Simulation summary

At the DFT (r2SCAN) level, TiV3N4 in Pm-3m, #221 shows an energy of formation of -1.43 eV per atom.
According to DFT (r2SCAN), K3Ta4O12 in Im-3m, #229 has an energy of formation of -2.82 eV per atom.
At the DFT (r2SCAN) level, In2SnS4 in C2/m, #12 shows an energy of formation of -0.64 eV per atom.
At the DFT (r2SCAN) level, Sc2FeC2 in C2/m, #12 shows an energy of formation of -0.45 eV per atom.
According to DFT (r2SCAN), HfCo4Al in F-43m, #216 has an energy of formation of -0.28 eV per atom.
At the DFT (r2SCAN) level, Sr7Mg16CdO24 in Fmm2, #42 shows an energy of formation of -2.81 eV per atom.
According to DFT (r2SCAN), FePt15Sc16O56 in C2/m has an energy of formation of -2.17 eV per atom.
According to DFT (r2SCAN), stannite Cu2MgSnS4 has an energy of formation of -0.73 eV per atom.